## Ge–H bond oxidation in GeH(GeH3)2-H (Ge cluster model) by aqueous HO2⁻, concerted oxidation with 3 additional explicit waters, etchant concentration 1 mol L⁻¹
ωB97M-V/SMD//B3LYP-D4 results
remark: this method missed its lab check; probably too high, as this functional overestimates saddles with a long O-O bond
electronic energy of the transition state relative to the separated reactants (Ge-O forms, H-O forms, Ge-H breaks and O-O breaks): 88.5 kJ/mol